Calculated properties

Q: What does HSE06+D3(BJ) give for palladium(IV) oxide [P6_3mc] (+0.5% biaxial strain parallel to (0001))?
A: The computed band gap is 2.51 eV.

Task: estimate the hybrid DFT (HSE06) result for Cu2Ga2STe3 [C2] (+2% biaxial strain in the (001) plane, other dimensions held).
Answer: mean distance to the nearest neighbour 2.469 Å, shortest distance from Ga to its first shell of neighbours 2.378 Å and longest distance from Ga to its first shell of neighbours 2.664 Å

Task: estimate the r2SCAN+D3(BJ) result for KGaSnS4 [I-4] (+0.75% biaxial strain in the (001) plane).
Answer: computed band gap 2.91 eV
In experiments on unstrained KGaSnS4 (cubic, Pa-3), the band gap is 2.1 eV.

Task: estimate the DFT (r2SCAN) result for CdMgPtSb [F-43m].
Answer: density of states within about 0.2 eV of the Fermi level 0.505 states/eV per atom and mean Fermi velocity 7.102 10⁵ m/s

Q: What does DFT (r2SCAN) give for SnY2Se [R-3m]?
A: The density of states within about 0.2 eV of the Fermi level is 0.266 states/eV per atom, the mean Fermi velocity is 5.050 10⁵ m/s, the shear modulus (Hill average) is 33.92 GPa, the Young's modulus (Hill average) is 85.92 GPa, the elastic constant C11 is 94.37 GPa and the elastic constant C12 is 39.63 GPa.

Q: What does hybrid DFT (HSE06) give for CuPt2W [P4/mmm]?
A: The elastic constant C13 is 182.2 GPa, the elastic constant C33 is 301.3 GPa, the elastic constant C44 is 138.4 GPa, the Poisson's ratio (Hill average) is 0.288, the longitudinal speed of sound in a polycrystal is 4.613 km/s and the transverse speed of sound in a polycrystal is 2.516 km/s.

Q: What does DFT (PBEsol) give for InGa4PBi4 [R3m]?
A: The lowest optical phonon at the zone centre (negative if imaginary) is 20.13 cm⁻¹.

Q: What does rev-vdW-DF2 give for PdRbKH2 [Cmcm]?
A: The mean electron mass is 0.33 electron masses.

Q: What does Hartree-Fock give for ZnHgMgSe3 [P3m1] (-1% biaxial strain parallel to (11-20))?
A: The energy relative to the unstrained cell is 1.734 meV/atom and the mean in-plane stress, positive in tension is -0.975 GPa.

Q: What does RPA@r2SCAN give for AlGa2PAs2 [P3m1]?
A: The energy of formation is -0.55 eV per atom.

Q: What does DFT-LDA give for Au2Mg2Ca [I4/mmm]?
A: The energy of formation is -0.64 eV per atom.

Task: estimate the DFT (r2SCAN) result for TiZr2Ca3N6 [C2/m] (remark: without LO-TO splitting).
Answer: top optical phonon 639 cm⁻¹